Calculated properties

WMoO$_6$ (P4mm) by DFT (r2SCAN) (remark: doubtful: the cell and its end members may not have kept one structure) => E$_{mix}$ (ref. WO$_3$ and MoO$_3$, both P4/nmm) 3.088 meV per atom